DFT results

At the r2SCAN meta-GGA level, Ca4Ni3Zn [Pmm2, orthorhombic] shows an E_f of -0.12 eV/atom.